compound; symmetry; system; functional; unit cell dimension a [Å]; lattice parameter b [Å]; c-axis length [Å]; average of the 6 shortest interatomic distances from the doping site [Å]; ΔV_atom/V_atom [%]
monoclinic titanium tantalum niobium carbide (TiTa2NbC4); P2/m; B_C defect (next to 1 Nb, 3 Ta and 2 Ti), with 12.5% boron; PBEsol; 5.419; 3.132; 5.423; 2.231; 1.035